Computed values

## Ru2NiAl3 (space group P4/mmm), (110)-oriented surface, 6.3 Å slab
PET-OMat-S (machine-learned potential) results
E_surf: 1.96 J/m2

## CaP4 (space group P21/c), (010)-oriented surface, 12.9 Å slab
HISS results
remark: doubtful: it includes the strain energy of another functional's geometry
E_surf: 0.92 J/m2

## ordered Hf0.2Zr0.8C (space group I4/mmm), (110)-oriented surface, 4.7 Å slab
SG4 results
remark: doubtful: it includes the strain energy of another functional's geometry
E_surf: 1.96 J/m2

## PuCl3 (space group P63/m), (0001)-oriented surface, 4.2 Å slab
DFT-r2SCAN results
E_surf: 0.11 J/m2

## TiIrO4 (space group I41md), (110)-oriented surface, 6.9 Å slab
DFT (LDA) results
remark: doubtful: it includes the strain energy of another functional's geometry
E_surf: 1.91 J/m2

## Nb2GaC MAX phase (space group P63/mmc), (11-20)-oriented surface, 7.8 Å slab
rev-vdW-DF2 results
remark: doubtful: it includes the strain energy of another functional's geometry
E_surf: 2.75 J/m2

## Ca2SF2 (space group P-3m1), (11-20)-oriented surface, 9.7 Å slab
HISS results
remark: doubtful: it includes the strain energy of another functional's geometry
E_surf: 0.76 J/m2

## InBiO4 (space group Cmmm), (010)-oriented surface, 10.6 Å slab
DFT-r2SCAN results
E_surf: 0.67 J/m2